DFT results

- Zr3Os [I-42m], (001) face: r²SCAN work function 3.29 eV
- Fe13Ge2 [P-1], (023) face: r²SCAN surface energy 2.17 J/m²
- PtSnS [P2_13]: Meep, on r²SCAN with the gap of HSE06 wire-grid extinction ratio at 248 nm 31.1 dB, wire-grid transmittance at 248 nm 46 %
- BaTa2O6 [P-31m]: an optimally tuned hybrid with spin-orbit coupling calculated band gap 6.81 eV; vs expt.: BaTa2O6 (orthorhombic): band gap = 4.1 eV
- Ba4MgSi2N6 [Fddd]: HSE06 calculated least direct gap 2.71 eV, calculated band gap with spin-orbit coupling 2.56 eV
- ScInTe3 [Cmc21]: HSE06+D3 calculated least direct gap 1.14 eV, density 5.84 g/cm³, energy above competing phases 22 meV/atom
- YZrF7 [P2_1]: r²SCAN0 electronic permittivity 2.09, lowest optical vibration at Γ 36 cm⁻¹, highest vibration at Γ, with the longitudinal shift 653 cm⁻¹
- MnFeCo2 [Fm-3m]: Meep, on r²SCAN wire-grid extinction ratio at 193 nm 9.6 dB, wire-grid transmittance at 193 nm 25 %
- GeSi3O8 [P3_221]: HSE06 magnetic moment 0.00 μB per atom
- Nb3SiN [Cmcm]: Boltzmann equation in r²SCAN share of the lattice thermal conductivity that is tunnelling between modes at 300 K by the Boltzmann equation in r2SCAN 0.63 %, mean width of the phonons, as a share of their frequency, at 300 K by the Boltzmann equation in r2SCAN 0.50 %
- NiGeO2 [P1]: r²SCAN+U (remark: without scattering by spins) lattice thermal conductivity along a at 300 K by the Boltzmann equation in r2SCAN+U 2.27 W/(m K), lattice thermal conductivity along b at 300 K by the Boltzmann equation in r2SCAN+U 3.22 W/(m K), lattice thermal conductivity along c at 300 K by the Boltzmann equation in r2SCAN+U 2.92 W/(m K), lattice thermal conductivity in its best direction at 300 K by the Boltzmann equation in r2SCAN+U 3.78 W/(m K), mean lattice thermal conductivity with one isotope of each element at 300 K by the Boltzmann equation in r2SCAN+U 2.75 W/(m K)
- Mg(BF4)F [C2/c]: AFQMC on the volume (with the RPA's size correction) volume by AFQMC 11.69 Å³ per atom, correction by AFQMC to the volume 1.2 %
- Na2ZnO2 [P2_1/c]: r²SCAN density 3.69 g/cm³, energy above competing phases -4 meV/atom, cohesive energy 3.40 eV/atom
- monoclinic AgSbS2 [C2/c]: r²SCAN+rVV10 shear modulus 12 GPa, Young's modulus 31 GPa
- TlHfTe2 [P-3m1], (10-13) surface: r²SCAN+rVV10 surface energy 0.48 J/m²
- Hg2BeTe3 [Cmc2_1], (010) face: r²SCAN+rVV10 surface energy 0.30 J/m²